Simulation summary

PBEsol ΔSCF on r2SCAN+rVV10 geometries predicts that a surface Co atom (bonded to 9 Co, and to 2 Si of the adsorbate; 0.1 Å above the adsorbate-free surface's top heavy atom) beside reacted Si2H6 (split into H4Si2 (on Co) and 2 × H (on Co)) on clean Co(0001) surface (adsorbed at an areal density of 1.19/nm²) (remark: its lab check passed, but had no case like this; other products may be lower; about the mean of a spin-split line) has a cobalt 2p3/2 core-electron binding energy shift (ΔCEBE) from the same level in the substrate of -0.01 eV.

PBEsol gives wurtzite AlN with Y on 8.33% of the cation sites ((0001) film at +1% biaxial strain, one quasi-random Al44Y4N48 cell) (remark: not checked against measurements) an a-axis lattice parameter of 3.206 Å and a c of 4.986 Å.

r2SCAN with semicore states gives a Zn atom (bonded to 4 O at 1.87 to 2.16 Å) in amorphous oxide with a metal composition of In:Ga:Zn = 2:1:2 (quenched structure 2, no defects) (remark: such values missed their lab check; a learned potential made the glass) a ⁶⁷Zn quadrupolar coupling constant C_Q of 34.0 MHz.

r2SCAN predicts that Cl on the Al site at the coincidence interface between NiAl(110) and Ta-terminated TaN(0001) in the WC structure (most energetically favourable site, 1 impurity atom per 1.51 nm², cell matching 13:20, misorientation 16.1°, strain on TaN 1.5%/-0.6%) (remark: an idealized interface, with no sites tried inside the TaN) has a shortest Cl–Ni interatomic distance involving the solute of 2.13 Å, a shortest Cl–Ta interatomic distance involving the solute of 2.36 Å, a shortest Cl–Al interatomic distance involving the solute of 2.87 Å, a QTAIM charge of the Cl solute of -0.83 e and a Voronoi volume of the Cl solute of 14.8 Å3.